DFT results

We ran HISS on an O vacancy near the interface of GeO2 on Ge(001) (0.6 Å into the amorphous GeO2 from interface 1, total charge +1, reaction: among the atoms of Ge-H-Ge, a step that breaks Ge-H and forms Ge-Ge and O-H) (remark: one path at one site in one model; a more direct path may be much lower; an end point may not be fully relaxed; may include a change elsewhere in the stack; more than one step, with one saddle converged; the path dips below its end; the products have a lower arrangement; not checked against measurements) and found that its backward barrier is 1.17 eV. We ran HSE06 on r²SCAN geometries on an O atom (bonded to 3 In and 1 Zn; 3.45 Å from the defect) at an O vacancy holding two H (charge +2; as one H on metal and a hydroxyl; the missing O was bonded to 2 In, 1 Ga and 1 Zn; nearest metals In at 1.6 Å, Ga at 2.4 Å, In at 2.5 Å, Zn at 2.8 Å and In at 3.7 Å) in amorphous multicomponent oxide with In, Ga and Zn cations in a mole ratio of 4:1:1 (remark: such values missed their lab check; a learned potential made the glass; the sign means little, as η is near 1) and found that its NQCC C_Q for ¹⁷O is -1.53 MHz. When In on Si's site next to interstitial Si in diamond cubic Si (space group Fd-3m) (in its lowest form at each charge) is calculated with DD-r²SCAN, the relaxation volume in charge state 0 is 20.3 Å³, the biaxial strain coefficient of the defect formation energy ((001) plane, tensile positive), lowest value over all orientations, charge state 0 is -164 meV/%, the largest (most positive or least negative) strain derivative of the formation energy among defect orientations, (001) biaxial tension, q = 0 is -147 meV/%, the dE_f/dε for uniaxial stress ∥ [110] (ε > 0 in tension, q = 0, min. over orientations) is -102 meV/% and the strain derivative of the defect formation energy for uniaxial stress along [110] (tensile strain positive), charge state 0, maximum over defect orientations is -44 meV/%. When the isolated neutral H–Ca diatomic system (lowest electronic state found, spin-unrestricted) is calculated with scalar-relativistic CCSD(T) (remark: unlike r2SCAN's), the 2M_S at R = 0.125 Å is 1. When the N_O–V_O complex in beta-Ga2O3 (in the lowest form on its migration path) is calculated with PBEsol (remark: a rival form or path lies close; not checked against measurements), the minimum principal component of the elastic dipole tensor, charge state +1, Fermi level at the valence band maximum (positive for expansion) is 1.2 eV, the intermediate principal double-force moment of the defect (elastic dipole, positive = expansive), charge +1, Fermi level at the top of the valence band is 3.9 eV and the maximum eigenvalue of the elastic dipole tensor Pij for q = +1 and EF = E_VBM (positive = expansive) is 6.5 eV. When a single Sb-for-Ru substitution in the uppermost atomic plane of Ru(10-10) is calculated with rev-vdW-DF2 (remark: this method missed its lab check on pure metals), the ΔE_sub (Sb from SbH3(g) − 3/2 H2(g), Ru to Ru(s)) is -3.42 eV and the ΔE_seg (this site minus the equivalent site at 4.6 Å depth) is -3.00 eV. When an isolated pair of neutral Si and Cs atoms (lowest electronic state found, positive if the Cs end is positive) is calculated with scalar-relativistic r²SCAN, the dipole moment μ at an interatomic distance of 2 Å is 6.00 D, the dipole moment μ at an interatomic distance of 2.2 Å is 6.44 D, the dipole moment μ at an interatomic distance of 2.4 Å is 5.44 D, the dipole moment μ at an interatomic distance of 2.6 Å is 6.82 D and the dipole moment μ at an interatomic distance of 2.8 Å is 7.96 D. We ran HSE06 on r²SCAN+rVV10 geometries on an unsupported (110) nanosheet comprising 5 cationic layers of c-ZrO2 (Fm-3m) (bare, held to its symmetry) (remark: this method missed its lab check; keeps its phase only while its symmetry is held; the k-mesh can miss a band edge) and found that its bulk-referenced ionization potential (average of the two surfaces) is 6.25 eV. When one Ar atom in hydrogenated amorphous carbon (a-C:H) with 36% H (modelled as C96H54) (at one cell's bottleneck, in a ring of 21 C atoms, centred 1.32 Å from the nearest atom of the undisturbed glass, closest contact Ar to H 2.17 Å) is calculated with PBE0-D3(BJ) on r²SCAN+rVV10 geometries (remark: not checked against measurements; the glass is a bond-switching model), the Ea for permeation (highest transition state on the easiest route through the glass vs. the free gas) is 1.70 eV and the energy barrier for diffusion along the easiest path through the glass (highest point minus lowest-energy site) is 1.97 eV. When the bcc Mo(110) / P-3m1 Pt2Al3(11-20) junction (listed from the bottom up, matched at 11:2 surface cells, strained by up to 0.6%, each crystal's close-packed rows turned from the last one's by 9°) is calculated with PBEsol + Landauer transport (remark: the same calculation in r2SCAN missed its lab check on sharp joins of pure metals; an idealized interface), the specific resistance is 2.30 fΩ m², the R̄ (incident from bottom Mo) is 77.8 %, the mean reflection probability, electrons incident from upper Pt2Al3 is 44.5 % and the G/A (Landauer) is 0.2657 ×10¹⁵ S/m². When CCN* → C2* + N* on the Al-terminated Al3Ti(110) surface is calculated with RPBE//rev-vdW-DF2 (remark: not checked against measurements), the reaction energy for separately adsorbed reactants and products is 0.31 eV. When the V_O–H_i complex in alpha-quartz SiO2 (space group P3221, trigonal) (charge -1, C1 symmetry, atom: the defect's H, with 1 Si as neighbours) is calculated with r²SCAN, the ωE (stiffest axis, all other atoms clamped) is 1954 cm⁻¹, the single-atom vibrational frequency along the axis of intermediate stiffness with all other atoms frozen is 1025 cm⁻¹ and the Einstein-oscillator wavenumber ν̃_E for one atom vibrating along its axis of smallest force constant in an otherwise rigid lattice is 1010 cm⁻¹. When gaseous MoCp(OH) (name: (cyclopentadienyl)(hydroxo)molybdenum) is calculated with PBE0-D3(BJ)//ωB97X-D3(BJ) (remark: the singlet is spin-contaminated, so the true gap is probably about twice this), the singlet energy relative to the triplet (without ZPE) is 0.24 eV. When a Zn atom (bonded to 4 O; 3.79 Å from the defect) at an O vacancy (charge 0; the missing O was bonded to 2 Ga and 1 Zn; nearest metals Ga at 1.6 Å, Ga at 1.6 Å, Zn at 2.4 Å, Zn at 3.2 Å and Zn at 3.6 Å) in amorphous multicomponent oxide with In, Ga and Zn cations in a mole ratio of 1:1:2 is calculated with r²SCAN (remark: such values missed their lab check; a learned potential made the glass), the QCC C_Q for Zn-67 is 13.8 MHz and the EFG asymmetry parameter η is 0.80. We ran transition-state theory on HSE06-D3(BJ)//r²SCAN+rVV10 on the etch step (*Si)SiCl3 + *Ge-Cl → *Si-*Ge + SiCl4(g), where the two that stay were already bonded before the step (SiCl4 leaving, with a neighbour's Cl; once the site has reacted with 2 HCl) on Si0.5Ge0.5(100)-2×1 capped with one Cl per dimer atom (1.22 nm² cell) (remark: r2SCAN+rVV10 missed its lab check on barriers; includes the strain of a crowded layer; one random arrangement of the alloy) and found that its log10 of the rate coefficient for barrier crossing in s⁻¹ at 25 °C is -8.9, its log10 of the rate coefficient for barrier crossing in s⁻¹ at 250 °C is 0.6 and its log10 of the rate coefficient for barrier crossing in s⁻¹ at 600 °C is 5.7. We ran PBEsol on r²SCAN+rVV10 geometries on an orthorhombic (Pca2_1) ZrO2(111) ferroelectric capacitor with Ti(0001) electrodes at zero bias (6 cation planes thick, hcp Ti strained to fit the film, single domain, polarization counted from cubic fluorite) (remark: the same calculation in HSE06 missed its lab check; the electrode is strained by up to 7.4%; an electrode reconstructed; an interface reacted) and found that its electron Schottky barrier height with polarization pointing away from the interface is 0.75 eV, its electron SBH at the interface on the head side of the polarization vector is 0.83 eV, its hole barrier height for polarization directed away from the interface is 3.05 eV and its hole Schottky barrier height with polarization pointing toward the interface is 2.98 eV.